Q: What does PBEsol give for CaPbSe2 (R-3m)?
A: The mean electron mass is 0.20 electron masses.